DFT results

compound	symmetry	method	result
Rb₅KCl₆	C2/m	r²SCAN+rVV10	E_above_hull 7 meV per atom; cohesive energy per atom 3.35 eV atom⁻¹; volumetric mass density 2.74 g/cm³
AlS$_2$Zr$_6$	#58	r²SCAN	volume per atom 19.7 Å3/atom
As$_4$Ni$_3$PdTi$_2$Zr	#6	r²SCAN	density of states at the Fermi level 0.19 per eV per atom
O$_7$P$_2$PdZn	#74	r²SCAN	electron m* (∥ c) 1.0 m_0; electron effective mass m$_e$* along the a direction 2.7 m_0